Simulation summary

## tetragonal Au2SrO4 (space group I41/a, No. 88)
HSEsol results
theoretical Eg: 3.4 eV

## LiMgHf2B5 (space group P-3m1)
r2SCAN results
theoretical Eg: 0.0 eV

## orthorhombic zirconium ditelluride (space group Pnma, No. 62)
HSE06 results
theoretical Eg: 0.6 eV

## tetragonal TaRbTeO6 (space group P4122, No. 91)
HSE06 results
theoretical Eg: 3.9 eV

## InGaAs2 (space group I-42d)
DD-r²SCANH with spin-orbit coupling results
theoretical Eg: 0.7 eV
expt.: Ga0.5In0.5As (alloy, F-43m): band gap = 0.72 eV (polycrystal, 300 K, direct, n = 5e16 to 2.5e18 cm-3, photoconductivity)

## CaGeO3 (space group R-3c)
r2SCAN results
theoretical Eg: 2.7 eV

## tetragonal WCrSr2O8 (space group I-4, No. 82)
HSE06 results
theoretical Eg: 4.2 eV

## tetragonal PtLa2N2 (space group I4/mmm, No. 139)
r²SCAN+rVV10 results
theoretical Eg: 0.0 eV